1. SnGeO4 in Cmmm, neutral Ge-on-Sn antisite, 24-atom cell, from the pure elements: PBE+D3(BJ) (remark: doubtful: it includes the strain energy of another functional's geometry) defect formation energy 0.04 eV
2. InAlO₃ in P6₃/mmc: PBE0 calculated widest gap near the Fermi level 4.534 eV, calculated gap between filled and empty levels 4.534 eV
3. Te in P3121, (0001) surface, 6.0 Å film: DFT-LDA surface energy 0.30 J/m2
4. La2Al2I in P63/mmc, (11-20) surface, 6.5 Å film: DFT (PBEsol) work function 3.37 eV
5. SnGeS₃Se in P1, Cl-for-S substitution (site 1 of 3), 1 of 18 replaced: DFT (PBEsol) net spin moment of the cell 1 μB, largest spin moment on one atom 0.143 μB
6. SnGeSe₂ in Pmc2₁, 2D sheet, 1-layer: rVV10 (remark: doubtful) ionization energy 4.92 eV
7. ScInGa2Al4P8 in Pm: DFT (r2SCAN) density 3.134 g/cm³, mean distance to the nearest neighbour 2.384 Å, lattice constant a 6.437 Å, lattice constant b 3.921 Å, lattice constant c 13.75 Å, β of the conventional cell 90.16 °
8. zinc-blende CdTe in F-43m, (110) surface, 14.0 Å film: DFT (PBE) electron affinity 4.13 eV; vs observed: CdTe (F-43m): electron affinity = 4.28 eV (p-type)
9. AgCu₂Sn in P6̄m2: DFT-LDA (remark: without LO-TO splitting) top optical phonon 278 cm-1
10. MgCd₂Zn₂Te₅ in Cm, neutral Zn vacancy (site 1 of 2), relative to the pure elements, supercell of 30 atoms: DFT (PBEsol) (remark: doubtful) defect formation energy 2.39 eV
11. LuTaS₂Se₂ in Pm: DFT (PBE) (remark: doubtful: it includes the strain energy of another functional's geometry) energy of formation -1.27 eV/atom
12. cubic SrTiO₃, N-for-O substitution, 1 of 24 replaced: DFT (PBEsol) net spin moment of the cell 1 μB, largest spin moment on one atom 0.437 μB
13. CuInTe₂ (112̄0) in P3m1, 4.4 Å thick layer: hybrid DFT (HSE06) calculated smallest direct gap 1.909 eV; vs observed: bulk CuInTe2 (chalcopyrite, I-42d): band gap = 0.95 eV (298 K)
14. ScAlN2 in P4/mmm, (110) surface, 15.0 Å film: hybrid DFT (HSE06) ionization energy 4.25 eV
15. MgSn₂SSe₂ in P3̄m1, neutral Mg vacancy, relative to the pure elements, supercell of 24 atoms: DFT (PBE) defect formation energy 2.18 eV
16. LaAu in Cmcm: DFT-LDA (remark: doubtful: it includes the strain energy of another functional's geometry) energy of formation -0.76 eV/atom